Calculated properties

[r2SCAN] HfNbCGa in P63mc, #186: resistivity from phonons at 300 K (in the basal plane) = 24.30 μΩ cm, resistivity from phonons at 300 K (along c) = 22.25 μΩ cm, electron-phonon coupling constant λ = 0.275, electrons' mean free path at 300 K = 9.521 nm
[r2SCAN] V2IrC in R-3m, #166: resistivity from phonons at 300 K (in the basal plane) = 18.95 μΩ cm, resistivity from phonons at 300 K (along c) = 70.09 μΩ cm, electron-phonon coupling constant λ = 0.653, electrons' mean free path at 300 K = 3.617 nm
[PBEsol] HfNb3Ti2N6 in P3m1, #156, on the lattice of HfNb3V2N6: resistivity from phonons at 300 K (in the basal plane) = 45.08 μΩ cm, resistivity from phonons at 300 K (along c) = 87.28 μΩ cm, electron-phonon coupling constant λ = 0.430, electrons' mean free path at 300 K = 4.467 nm
[r2SCAN] Y3IrNi2Al3 in P-62m, #189, on the lattice of Y3IrPd2Al3: resistivity from phonons at 300 K (in the basal plane) = 105.7 μΩ cm, resistivity from phonons at 300 K (along c) = 33.71 μΩ cm, electron-phonon coupling constant λ = 0.831, electrons' mean free path at 300 K = 3.019 nm
[r2SCAN] Ti4AuZnC2 in P-6m2, #187: resistivity from phonons at 300 K (in the basal plane) = 40.80 μΩ cm, resistivity from phonons at 300 K (along c) = 142.5 μΩ cm, electron-phonon coupling constant λ = 0.928, electrons' mean free path at 300 K = 3.446 nm
[r2SCAN] BaGe2 in I41/amd, #141, on the lattice of BaSi2: resistivity from phonons at 300 K (in the basal plane) = 68.26 μΩ cm, resistivity from phonons at 300 K (along c) = 131.6 μΩ cm, electron-phonon coupling constant λ = 0.651, electrons' mean free path at 300 K = 3.973 nm
[r2SCAN] Zr3AlC2 in P63/mmc, on the lattice of Ti3AlC2: resistivity from phonons at 300 K (in the basal plane) = 25.76 μΩ cm, resistivity from phonons at 300 K (along c) = 91.05 μΩ cm, electron-phonon coupling constant λ = 0.489, electrons' mean free path at 300 K = 8.178 nm
[PBEsol] W4Nb3 in R-3m, #166, on the lattice of Ta4Nb3: resistivity from phonons at 300 K (in the basal plane) = 6.057 μΩ cm, resistivity from phonons at 300 K (along c) = 6.468 μΩ cm, electron-phonon coupling constant λ = 0.230, electrons' mean free path at 300 K = 16.60 nm